First-principles data

V6Ir3Rh (space group Amm2) by r2SCAN → enthalpy of formation -0.34 eV/atom